SrLaGa3O7 (space group Cmm2), interstitial Cl by r2SCAN, against HSE06's band edges => defect's donor level, below the conduction-band bottom 3.81 eV, defect's acceptor level, above the valence-band top 1.24 eV, defect's deepest level, from the nearer band edge 1.24 eV
monoclinic AgGeSiP3 (space group Cm), Cl_{i} by r2SCAN, against HSE06's band edges => defect's donor level, below the conduction-band bottom 0.28 eV, defect's acceptor level, above the valence-band top 0.22 eV, defect's deepest level, from the nearer band edge 0.09 eV
monoclinic Hg2ZnSe3 (space group Cc), F_{i} by r2SCAN+rVV10, against HSE06's band edges => defect's donor level, below the conduction-band bottom 0.24 eV, defect's acceptor level, above the valence-band top 0.33 eV, defect's deepest level, from the nearer band edge 0.24 eV
tetragonal Al2BiP (space group I-42d), F_{i} by r2SCAN+rVV10, against HSE06's band edges => defect's donor level, below the conduction-band bottom 1.08 eV, defect's acceptor level, above the valence-band top 0.38 eV, defect's deepest level, from the nearer band edge 0.38 eV
monoclinic InGa3N4 (space group Cm), Cr_{Ga} by r2SCAN, against HSE06's band edges => defect's donor level, below the conduction-band bottom 0.18 eV, defect's deepest level, from the nearer band edge 0.25 eV
β-Si3N4, C_{i} by r2SCAN, against HSE06's band edges => defect's donor level, below the conduction-band bottom 3.47 eV
monoclinic Cu2ZnGeTe3S (space group Cm), Be_{i} by r2SCAN+rVV10, against HSE06's band edges => defect's donor level, below the conduction-band bottom 0.44 eV, defect's deepest level, from the nearer band edge 0.05 eV
monoclinic Ti9SnO20 (space group C2/m), Cr_{Ti} by r2SCAN, against HSE06's band edges => defect's donor level, below the conduction-band bottom 2.23 eV, defect's acceptor level, above the valence-band top 1.44 eV, defect's deepest level, from the nearer band edge 1.44 eV
tetragonal Cd2GeSiP4 (space group I-4), Cr_{i} by r2SCAN, against HSE06's band edges => defect's donor level, below the conduction-band bottom 0.49 eV, defect's deepest level, from the nearer band edge 0.49 eV
monoclinic Cu2CdGeSeS3 (space group Cm), Be_{i} by r2SCAN, against HSE06's band edges => defect's donor level, below the conduction-band bottom 0.28 eV, defect's deepest level, from the nearer band edge 0.28 eV
wurtzite BeO, Co_{i} by r2SCAN, against HSE06's band edges => defect's donor level, below the conduction-band bottom 3.35 eV, defect's acceptor level, above the valence-band top 7.13 eV, defect's deepest level, from the nearer band edge 3.66 eV
rhombohedral GaAl3O6 (space group R-3), P_{i} by r2SCAN, against HSE06's band edges => defect's donor level, below the conduction-band bottom 2.14 eV, defect's acceptor level, above the valence-band top 4.74 eV, defect's deepest level, from the nearer band edge 3.26 eV
monoclinic CdZn2Se3 (space group Cc), Tl_{Zn} by r2SCAN+rVV10, against HSE06's band edges => defect's donor level, below the conduction-band bottom 0.59 eV, defect's deepest level, from the nearer band edge 0.59 eV
Ag3AsS4 (space group Pmn21), interstitial Cd by r2SCAN, against HSE06's band edges => defect's donor level, below the conduction-band bottom 0.77 eV, defect's deepest level, from the nearer band edge 0.77 eV
monoclinic SiSeS (space group P2_1/c), substitutional vanadium on the Si site by r2SCAN+rVV10, against HSE06's band edges => defect's donor level, below the conduction-band bottom 2.93 eV, defect's acceptor level, above the valence-band top 2.01 eV, defect's deepest level, from the nearer band edge 1.68 eV
Sn3GeO5 (space group P21), interstitial Cu by r2SCAN, against HSE06's band edges => defect's donor level, below the conduction-band bottom 1.01 eV, defect's deepest level, from the nearer band edge 1.01 eV
triclinic In4Sn3O12 (space group P-1), Ga_{Sn} by r2SCAN, against HSE06's band edges => defect's donor level, below the conduction-band bottom 1.35 eV, defect's acceptor level, above the valence-band top 1.41 eV, defect's deepest level, from the nearer band edge 1.35 eV
HfTaN3 (space group Pnma), Al on Hf's site by r2SCAN, against HSE06's band edges => defect's donor level, below the conduction-band bottom 0.45 eV, defect's deepest level, from the nearer band edge 0.08 eV, Al's acceptor level above the valence-band top 0.08 eV
Ag4CdGe2S7 (space group Cc), interstitial Al by a hydrogen-like model (on r2SCAN's band mass) (remark: a hydrogen-like estimate) => defect's donor level, below the conduction-band bottom 0.03 eV
ZnGaPS (space group R3m), V on Ga's site by r2SCAN, against HSE06's band edges => defect's donor level, below the conduction-band bottom 2.48 eV, defect's acceptor level, above the valence-band top 2.07 eV, defect's deepest level, from the nearer band edge 0.71 eV
rhombohedral CsK2Au3Sb2 (space group R-3m), Si_{i} by r2SCAN+rVV10, against HSE06's band edges => defect's donor level, below the conduction-band bottom 0.81 eV, defect's acceptor level, above the valence-band top 1.27 eV, defect's deepest level, from the nearer band edge 0.54 eV
hexagonal Zn2Ti3O8 (space group P6_3mc), Sc_{Ti} by r2SCAN, against HSE06's band edges => defect's donor level, below the conduction-band bottom 3.33 eV, defect's acceptor level, above the valence-band top 0.71 eV, defect's deepest level, from the nearer band edge 0.71 eV
orthorhombic Zn2VN3 (space group Cmc2_1), Ga_{Zn} by a hydrogen-like model (on r2SCAN's band mass) (remark: a hydrogen-like estimate) => defect's donor level, below the conduction-band bottom 0.04 eV, defect's deepest level, from the nearer band edge 0.04 eV
monoclinic B4C (space group Cm), Ni_{i} by r2SCAN, against HSE06's band edges => defect's donor level, below the conduction-band bottom 2.70 eV, defect's acceptor level, above the valence-band top 3.75 eV, defect's deepest level, from the nearer band edge 1.10 eV